Ca$_{2}$Au$_{2}$PSb in P3m1, No. 156, (11-20) face, 8.9 Å thick film by DFT (r2SCAN) -> calculated direct band gap 0.931 eV
Zr2N2O in I4/mmm, (101) surface, 7.5 Å film by GAM -> calculated direct band gap 2.666 eV
CaHgBr2 in R-3m, (11-20) surface, 6.2 Å film by DFT (PBEsol) -> calculated direct band gap 3.119 eV
RbKNaSb (rubidium potassium sodium antimonide) in P-3m1, No. 164 by DFT (r2SCAN) -> calculated direct band gap 0.781 eV
MgCd$_{3}$SeTe$_{3}$ in P3m1, No. 156, (11-20) face, 4.5 Å thick film by hybrid DFT (HSE06) -> calculated direct band gap 3.162 eV
Ga2BAs2Sb in Imm2, (100) surface, 7.8 Å film by DFT (PBEsol) -> calculated direct band gap 0.567 eV
MgTeMoO$_{6}$ in P2$_{1}$2$_{1}$2, No. 18, 2D sheet, 1 ML by DFT (r2SCAN) -> calculated direct band gap 3.612 eV
CaMgCu$_{2}$P$_{2}$ (calcium magnesium copper phosphide) in P-3m1, No. 164, (11-20) face, 5.9 Å thick film by hybrid DFT (HSE06) -> calculated direct band gap 0.636 eV
Ga5As3Sb2 in I-4m2, (100) surface, 6.2 Å film by HISS -> calculated direct band gap 1.126 eV [lab value: GaAs0.6Sb0.4 (alloy, F-43m): band gap 0.95 eV (298 K, E0 transition; flash-evaporated films and bulk samples, optical measurement)]
AgC$_{4}$N$_{3}$ in Ima2, No. 46, 2D sheet, 1 ML by HISS -> calculated direct band gap 5.322 eV, orientationally averaged effective hole mass (harmonic average) 1.226 mₑ
Ba$_{2}$GeNAs in P2$_{1}$/m, No. 11 by hybrid DFT (HSE06) -> calculated direct band gap 0.708 eV
Be$_{3}$N$_{2}$ (beryllium nitride), (10-10) thin film, with a thickness of about 7 Å by HISS -> calculated direct band gap 4.443 eV
Ga$_{5}$P$_{2}$AsSb$_{2}$ in Imm2, No. 44 by SG4 -> calculated direct band gap 0.152 eV
weissbergite (TlSbS2) in P-1 by sX-LDA -> calculated direct band gap 1.788 eV [lab value: smallest direct gap 1.69 eV (300 K, reflectivity)]
TlOCl in Pmmn, No. 59, 2D sheet, 1 ML by HSE06+D3 -> calculated direct band gap 2.658 eV
Tl$_{2}$ZnF$_{4}$ (thallium zinc fluoride) in I4/mmm, No. 139, (100) face, 8.2 Å thick film by HISS -> calculated direct band gap 5.558 eV